{"formula": "K2Hg3Sn2S8", "sg": "Aea2", "case": "119Sn Mössbauer spectrum", "xc": "r²SCAN+rVV10", "Sn isomer shift relative to CaSnO3 or SnO2 [mm/s]": 1.33, "Mössbauer quadrupole splitting of tin [mm/s]": 0.49, "principal component of the electric field gradient at the tin site [×10²¹ V/m²]": -5.32, "tin electric field gradient (EFG) asymmetry parameter": 0.87}
{"formula": "SrY3Al8", "sg": "P3m1", "xc": "r²SCAN", "atomic volume [Å^3/atom]": 21}
{"formula": "CaLaNiAu", "sg": "Amm2", "xc": "r²SCAN", "calculated band-gap energy [eV]": 0.0}
{"formula": "CsMgAs", "sg": "P4/nmm, no. 129", "xc": "r²SCAN+rVV10 shifted to the HSE06 gap", "calculated absorption onset energy minus bandgap [eV]": 0.27, "lowest photon energy with direct absorption coefficient α_dir ≥ 10 μm⁻¹ [eV]": 2.92, "coefficient of direct absorption for 589 nm light [per μm]": 1.2, "ideal solar conversion efficiency of a 0.5 micron thick PV cell without phonon-assisted absorption [%]": 16.9}
{"formula": "Ca4PdAu", "sg": "C2/c, no. 15", "xc": "r²SCAN", "N(EF) [per eV per atom]": 0.53}
{"formula": "Ba5Sb2AsO", "sg": "Cmc2_1, no. 36", "xc": "r²SCAN+rVV10", "average Ba Bader charge [e]": 1.29, "average Sb Bader charge [e]": -1.71, "average As Bader charge [e]": -1.59, "average O Bader charge [e]": -1.46}
{"formula": "MnFe2", "sg": "I4/mmm, no. 139", "xc": "r²SCAN", "CIE 1976 lightness": 84, "redness (a*)": 0.00, "colour coordinate b*": 5, "CIELAB chroma C*": 5}
{"formula": "Ba2P6O17", "sg": "P21/c", "xc": "r²SCAN", "m*_DOS (electrons) [mₑ]": 0.58, "effective conduction band density of states (300 K) [cm⁻³]": 1.1e+19, "ΔE to next CB [eV]": 0.25, "effective mass of holes [mₑ]": 35, "hole DOS effective mass [mₑ]": 18, "Nv at 300 K [cm⁻³]": 1.9e+21}
{"formula": "Ba2IF3", "sg": "P-3m1, no. 164", "xc": "r²SCAN shifted to the HSE06 gap", "lowest photon energy with direct absorption coefficient α_dir ≥ 1 μm⁻¹ [eV]": 5.91, "calculated absorption onset energy minus bandgap [eV]": 0.01, "lowest photon energy with direct absorption coefficient α_dir ≥ 10 μm⁻¹ [eV]": 6.37, "coefficient of direct absorption for 589 nm light [per μm]": 0.00, "ideal solar conversion efficiency of a 0.5 micron thick PV cell without phonon-assisted absorption [%]": 0.0}
{"formula": "Cu8O7", "sg": "I-4m2, no. 119", "xc": "HSE", "largest unsigned sphere-projected magnetic moment among copper sites [μ_B]": 0.71, "largest unsigned sphere-projected magnetic moment among oxygen sites [μ_B]": 0.45}
{"formula": "CdMoO2(PO4)", "sg": "P2_1/c, no. 14", "xc": "r²SCAN+U shifted to the HSE06 gap", "lowest photon energy with direct absorption coefficient α_dir ≥ 1 μm⁻¹ [eV]": 3.35, "calculated absorption onset energy minus bandgap [eV]": 0.22, "lowest photon energy with direct absorption coefficient α_dir ≥ 10 μm⁻¹ [eV]": 4.66, "coefficient of direct absorption for 589 nm light [per μm]": 0.00, "ideal solar conversion efficiency of a 0.5 micron thick PV cell without phonon-assisted absorption [%]": 1.8}
{"formula": "YScCuGa", "sg": "F-43m", "xc": "r²SCAN", "unscreened Drude plasma energy [eV]": 3.23, "lowest-energy plasmon [eV]": 13.26, "−ε′/ε″ (633 nm)": 0.04, "solar-weighted absorptance of an optically thick sample [%]": 49, "VLT (10 nm film) [%]": 33, "mean interband ε″ (800–2500 nm)": 29}